Crystal & Symmetry & Theory & Result \\
\hline
Nb6BiTe & Pm-3 & r2SCAN & volume 19 A^3/atom \\
Rb3Y6Ni4Bi5Se2 & R3m & r2SCAN & calculated E$_{gap}$ 0.0 eV \\
PaTe$_3$ & P2$_1$/m, #11 & vdW-DF-cx & density ρ 8.25 g cm⁻³; decomposition energy (negative if stable) -41 meV atom⁻¹; density of states at the Fermi level 0.81 per eV per atom \\
Sr$_{23}$HgZr$_4$O$_{32}$ & Amm2, #38 & PBE0 & high-frequency dielectric constant 3.27; min ω$_{opt}$(Γ) 41 cm-1; maximum phonon frequency ω$_{max}$ at Γ (with NAC) 628 cm-1 \\
BeGa$_2$SiN$_4$ & I$\bar{4}$, #82 & r2SCAN & bulk modulus K 216 GPa \\
LiInI$_3$ & R$\bar{3}$, #148 & a learned potential, on slabs that it relaxed and DFT didn't & mean surface energy γ of the equilibrium morphology (slabs relaxed by ML force field, not by DFT) 0.07 J/m²; percentage area of the dominant form in the equilibrium habit, from slabs optimised with a machine-learned interatomic potential and not DFT 95 %; equilibrium morphology flatness from MLFF-optimised slabs without DFT re-optimisation 1; elongation of the Wulff polyhedron based on surface slabs relaxed by a machine-learned force field instead of DFT 1.12; Wulff particle sphericity Ψ (surface slabs relaxed by a machine-learning force field, not DFT) 0.82 \\
ordered Mg$_{0.5}$Zn$_{0.5}$As$_2$ & P222$_1$, #17 & r2SCAN & shear modulus of elasticity 26 GPa; modulus of elasticity in tension 65 GPa \\
La$_3$Lu$_2$Ga$_3$O$_{12}$ & Ia$\bar{3}$d, #230 & r2SCAN & density ρ 6.99 g cm⁻³; decomposition energy (negative if stable) -26 meV atom⁻¹; atomization energy per atom 6.37 eV per atom \\